DFT results

Ti3ZnB4 [Pmmm] was studied in r2SCAN, where its volume equals 10.1 Å³/atom.
Within r2SCAN, ordered In0.8Ga0.2P0.8As0.2 [Imm2, orthorhombic] is found to have a volume of 25.1 Å³/atom.